Formula; Symmetry; System; experiment; Functional; Remark; Result
Pb3Cd4S5Se2; P1; Sn at the Pb position (site 3 of 3), 1 out of 6; -; r2SCAN; -; "calculated largest spacing between adjacent energy levels near the Fermi level 0.939 eV; calculated E_LUMO − E_HOMO 0.939 eV"
epsilon-In2S3; -; Se at the In position, 25% Se doping; undoped In2S3 (I41/amd): band gap = 2.1 eV; LDA; -; "calculated largest spacing between adjacent energy levels near the Fermi level 1.029 eV; calculated E_LUMO − E_HOMO 0.000 eV"
BaWO4; P2_1/m; Se at the O position (site 2 of 3), 1 out of 16; -; HSE06; -; "calculated largest spacing between adjacent energy levels near the Fermi level 3.245 eV; calculated E_LUMO − E_HOMO 3.245 eV"
BaHfS3; Cmmm; Bi at the Hf position, 1 out of 6; -; PBEsol; doubtful: the moment doesn't fit the electron count, so bands are partly filled on this k-mesh; "calculated largest spacing between adjacent energy levels near the Fermi level 1.054 eV; calculated E_LUMO − E_HOMO 0.000 eV"
SrTiO3; Imma; N at the O position (5-fold site), 16.7% N doping; undoped SrTiO3 (Pm-3m): band gap = 3.2 eV (bulk); r2SCAN0; doubtful: the run may have ended in a false, metastable or unconverged electronic or spin state; "calculated largest spacing between adjacent energy levels near the Fermi level 0.750 eV; calculated E_LUMO − E_HOMO 0.000 eV; largest local spin magnetic moment μ_spin 0.800 μB"
MgCd3Sn2O8; Pm; -; -; M06-SX; -; "calculated largest spacing between adjacent energy levels near the Fermi level 2.909 eV; calculated E_LUMO − E_HOMO 2.909 eV"
ramsdellite-type TiO2; -; Na at the Ti position, 1 out of 8; undoped TiO2 (phase not stated): band gap = 3.05 eV (above 800 K); HSE06; -; "calculated largest spacing between adjacent energy levels near the Fermi level 1.957 eV; calculated E_LUMO − E_HOMO 1.957 eV; total spin magnetic moment of the cell 3 μB; largest local spin magnetic moment μ_spin 1.011 μB"
CuBC4N4; P-43m; Hg at the Cu position, 1 out of 4; -; HSE06; doubtful; calculated largest spacing between adjacent energy levels near the Fermi level 1.613 eV
RbHS; R3m; Ra substituting for Rb, 1 in 12; -; HSE06; -; "calculated largest spacing between adjacent energy levels near the Fermi level 4.122 eV; calculated E_LUMO − E_HOMO 0.000 eV"
Y6ScAlN8; P2/m; neutral interstitial Sc, cell size N_atoms = 32; -; HSE06; -; "calculated largest spacing between adjacent energy levels near the Fermi level 1.046 eV; calculated E_LUMO − E_HOMO 0.000 eV"
cubic CaSiO3 perovskite; Pm-3m; Hf substituting for Ca, 1 in 8; -; DD-PBE0; -; "calculated largest spacing between adjacent energy levels near the Fermi level 5.533 eV; calculated E_LUMO − E_HOMO 0.851 eV; total spin magnetic moment of the cell 2 μB; largest local spin magnetic moment μ_spin 1.160 μB"
KAuCl4; P21/c; -; -; PBEsol; -; "calculated largest spacing between adjacent energy levels near the Fermi level 2.392 eV; calculated E_LUMO − E_HOMO 1.379 eV"
InGa4P2As3; I-4m2; Al at the Ga position (next to 4 As), 1 out of 20; -; r2SCANh; -; "calculated largest spacing between adjacent energy levels near the Fermi level 1.665 eV; calculated E_LUMO − E_HOMO 1.665 eV"
Mn2Cl2BrI; Cm; neutral I monovacancy, cell size N_atoms = 24; -; HSE06; doubtful: the cell, or its vacuum, may be too small for this result; "calculated largest spacing between adjacent energy levels near the Fermi level 1.964 eV; calculated E_LUMO − E_HOMO 1.293 eV"
Cd2Sn2PAs3; C2; Ga at the Cd position, 1 out of 8; -; HSE06; -; "calculated largest spacing between adjacent energy levels near the Fermi level 0.235 eV; calculated E_LUMO − E_HOMO 0.000 eV"
thortveitite (Sc2Si2O7); -; Sr at the Sc position, 1 out of 6; -; HSE06; -; "calculated largest spacing between adjacent energy levels near the Fermi level 5.695 eV; calculated E_LUMO − E_HOMO 0.409 eV; total spin magnetic moment of the cell 1 μB; largest local spin magnetic moment μ_spin 0.284 μB"